Computed values

When an O atom (of a hydroxyl; neighbours Zn at 1.92 Å (which has 4 O), Zn at 2.11 Å (4 O), Zn at 2.21 Å (4 O); H at 0.976 Å; 0.98 Å from the defect) at interstitial H (charge +1; as a hydroxyl; nearest metals Zn at 2.4 Å, Zn at 2.4 Å, Zn at 2.4 Å, Zn at 2.7 Å and Ga at 2.7 Å) in Ga-Zn-O in the amorphous phase (Ga:Zn at. ratio 1:1) is calculated with r²SCAN (remark: not checked against measurements; a learned potential made the glass; without the cell's charged background, about 0.2 eV higher per unit of positive charge; with the core hole its sign may differ), the O 1s binding energy shift without final-state effects, relative to the O average in the defect-free film is 1.06 eV and the O 1s binding energy shift in the initial-state approximation, relative to the same atom without the defect is 1.31 eV.

When gaseous NbF5 (name: niobium pentafluoride) is calculated with G0W0@ωB97X-D3(BJ)//ωB97X-D3(BJ) (remark: not checked against measurements), the binding energy of occupied level 1, counted from the highest, with levels of like energy grouped is 15.3 eV, the binding energy of occupied level 2, counted from the highest, with levels of like energy grouped is 15.5 eV, the binding energy of occupied level 3, counted from the highest, with levels of like energy grouped is 16.3 eV, the binding energy of occupied level 4, counted from the highest, with levels of like energy grouped is 17.1 eV, the binding energy of occupied level 5, counted from the highest, with levels of like energy grouped is 17.9 eV and the binding energy of occupied level 6, counted from the highest, with levels of like energy grouped is 18.3 eV.

We ran r²SCAN+rVV10 on the reaction O-Zr(C5H5)(OH)2* + H2O → O-Zr(OH)3* + CpH (co-reactant's ligand exchange; following O-H* + ZrCp(NMe2)3 → O-Zr(C5H5)(NMe2)2* + HNMe2 and then O-Zr(C5H5)(NMe2)2* + H2O → O-Zr(C5H5)(NMe2)(OH)* + HNMe2 and then O-Zr(C5H5)(NMe2)(OH)* + H2O → O-Zr(C5H5)(OH)2* + HNMe2; the grafted Zr is bonded to one O of the surface) on hydroxylated α-cristobalite SiO2(101) (single silanols, 4.9 OH/nm²) (1.63 nm² surface cell) (remark: this method missed its lab check on barriers; a higher saddle may lie on the way; a lower path may exist) and found that its activation energy from the adsorbed state is 1.10 eV, its TS energy relative to isolated reactants is 0.27 eV, its reverse barrier height measured from the adsorbed product state is 0.52 eV and its overall activation energy (maximum energy increase from any state to any later state, including desorption) is 1.17 eV.

When C(La) in hexagonal La2O3 (P-3m1) (μ_tot(q = +1) = 0 μB, μ_tot(q = 0) = 1 μB) is calculated with r²SCAN + one-dimensional multiphonon theory with HSE06 coupling (remark: one charge is never the lowest (negative U); from an extrapolated curve; such values missed their lab check badly, and real capture can be far faster), the direct non-radiative multiphonon capture cross-section for electrons at 300 K, defect initially in charge state +1 is 2e-15 cm².

When the reaction Al-O + H2 → Al-H + H-O of one molecule with one Al-O bond in a-LaAlO3 (at one 1.71 Å bond picked for a low product, with the attacked Al bonded to 4 O, and the leaving O to 1 Al and 2 La at angles of 128° and 130° to the bond, in the product) is calculated with r²SCAN+rVV10 (remark: a learned potential made the glass; other bonds change too; the molecule splits at another bond first; the attacked bond doesn't fully break), the internuclear distance r between the attacked aluminum and the leaving oxygen is 1.83 Å, the separation between the Al under attack and the incoming molecule's attacking H is 1.71 Å, the attacking hydrogen–transferred hydrogen separation is 3.27 Å and the r(leaving O···transferred H) is 0.99 Å.

We ran r²SCAN+rVV10 on HfS2 (P-3m1) (1T polytype, in tension along [2-1-10], other stresses relaxed) and found that its volume change at 1% tensile strain is 0.6 %, its volume change at 2.5% tensile strain is 1.5 %, its volume change at 5% tensile strain is 2.9 %, its volume change at 7.5% tensile strain is 4.2 %, its volume change at 10% tensile strain is 5.3 % and its volume change at 12.5% tensile strain is 6.1 %.

We ran HSE06 ΔSCF on r²SCAN+rVV10 geometries on a surface Hf atom (bonded to 5 O, and to F of the adsorbate; 0.9 Å below the adsorbate-free surface's top heavy atom; one of 2 alike) beside reacted F2 (split into 2 × F (on Hf)) on bare m-HfO2(001) surface (surface concentration Γ = 0.95 nm⁻²) (remark: its lab check passed, but had no case like this; the surface is metastable, as it has a lower form; other products may be lower; less sure for a transition metal in a compound) and found that its Hf 4f7/2 binding energy shift relative to the substrate peak is 0.40 eV.

We ran HSE06 on Fe(Hf) in zircon-type HfSiO4 (charge-state-specific ground-state geometry) (remark: the spin is unsure; the supercell may bias an open shell's anisotropy; not checked against measurements) and found that its biaxial strain coefficient of the formation energy, (001) plane, tensile strain positive, charge state q = 0 is 91 meV/%, its rate of change of the formation energy with uniaxial-stress tensile strain along [100], q = 0, lowest value over orientations is 33 meV/% and its strain derivative of the defect formation energy for uniaxial stress along [100] (tensile strain positive), charge state 0, maximum over defect orientations is 54 meV/%.

When a WS2-on-MoS2-on-WS2 trilayer whose bottom, middle and top layers occupy AbA, BcB and CaC sites (site letters run upward, cations lowercase and anions uppercase, layers constrained to equal in-plane lattice constants) is calculated with optB86b-vdW (remark: not checked against measurements; this method probably binds layers somewhat too strongly), the layer-layer binding energy per vdW interface is 25.13 meV/Å^2.

We ran r²SCAN on SiGe (F-43m) with Zn on 6.25% of the Ge sites (1.5×10²¹ cm⁻³) (ordered alloy, periodic array of neutral dopants, at the undoped r2SCAN lattice, no spin-orbit coupling) (remark: not checked against measurements) and found that its free-hole density normalized to the dopant density (p/N_dop) is 2.

When the prereaction complex for the ligand exchange WH3(O)F(g) + AlH3(g) → WH4(O)(g) + AlH2F(g) (calculated as a singlet) is calculated with ωB97X-V, the Al-F bond distance (bond that forms during the reaction) is 3.93 Å and the Mayer bond order of the Al–F bond formed in the reaction is 0.00.

When Cd-doped wurtzite ZnO with Cd on 8.33% of cation sites ((0001) growth plane, 0% biaxial strain, disorder represented by a single quasi-random Zn44Cd4O48 supercell) is calculated with r²SCAN+rVV10 (remark: this method missed its lab check), the high-frequency dielectric constant perpendicular to the c axis is 4.59 and the high-frequency dielectric constant parallel to the c axis is 4.64.